Calculated properties

rev-vdW-DF2 predicts that ordered SnS0.4Se0.8Te0.8 [P3m1] has a volume per atom of 28 A^3/atom.

MACE-MPA-0 (machine-learned potential) gives Sc2AlSi2 [Immm] a volume per atom of 18 A^3/atom.

MACE-MPA-0 (machine-learned potential) gives Ti2HfVN4 [R3m] a volume per atom of 10 A^3/atom.

PET-OMat-S (machine-learned potential) gives SrAuNiBiSb [P4/nmm] a volume per atom of 24 A^3/atom.

DFT (PBEsol) predicts that ZrTaGaC [P-3m1] (ordering with P-3m1 symmetry, 17% of pairs unlike) has a volume per atom of 15 A^3/atom.

DFT (PBEsol) gives chalcopyrite cadmium silicon diphosphide ((001) in-plane biaxial strain of -1.5%) a volume per atom of 21 A^3/atom.

MACE-MPA-0 (machine-learned potential) gives NiTaF6 [Fm-3m] a volume per atom of 16 A^3/atom.

HSE06 hybrid DFT predicts that BaSc2FeO6 [R-3] has a volume per atom of 13 A^3/atom.